Simulation summary

clean (110) surface of molybdenum, surface Mo atom (bonded to H and 10 Mo, and to C and Al of the adsorbate; 0.1 Å above the adsorbate-free surface's top heavy atom) beside the adsorbed product of the step AlMe2* → AlMe* + Me* (earlier: AlMe3 monomer dissociates at its bond to Me), surface coverage 0.89 nm⁻² by r2SCAN on r2SCAN+rVV10 geometries (remark: the product may have lower forms) -> ground-state partial charge on Mo from Bader analysis -0.08 e, Bader atomic charge q(Mo) in the core-hole final state, hole charge counted -0.52 e